At the r2SCAN level, BeCd₃ZnTe₅ (R3m) shows an E_form of -0.49 eV/atom.

At the r2SCAN level, Ba₃Sr₂N₂S₂ (Cm) shows a D_calc of 4.416 g/cm^3, an average nearest-neighbor distance of 2.741 Å, a unit-cell edge length a of 14.76 Å, a lattice parameter b of 4.971 Å, a unit-cell parameter c of 8.397 Å and a β (conventional cell) of 124.0 degrees.